{"compound": "Ba2Rh3Au", "space_group": "R-3m", "method": "r2SCAN+rVV10", "crystal density [g/cc]": 10.45, "crystal binding energy relative to isolated atoms [eV/atom]": 4.63, "D(EF) [per eV per atom]": 0.48}